First-principles data

surface reaction cyclo[CH2CHCHCHCHCH](ads) → C6H6(ads) + H(ads) on Ru(0001) / optB88-vdW//rev-vdW-DF2 (remark: not checked against measurements) / energy of reaction with all species adsorbed separately: -0.53 eV